Computed values

At the HSE06 level, Al on Sn's site in rutile SnO2 (P42/mnm) (remark: a charge may not be stable; the carriers may be the host's own; not checked against measurements) shows a highest stable charge q of 2 e.

According to dielectric-dependent range-separated hybrid r2SCAN, CO on P's site in free-standing monolayer phosphorene (remark: a charge is only barely stable) has a highest accessible stable charge state q of 1 e and a lowest accessible stable charge state q of -1 e.

At the HSE06 level, Si-site Ru in 3C-silicon carbide (F-43m, #216) (remark: a charge may not be stable) shows a highest stable charge q of 2 e.

At the DD-RSH-CAM level, W-site Na in 2H-tungsten diselenide shows a highest stable charge q of 0.00 e and a lower end of the stable charge-state range of -2 e.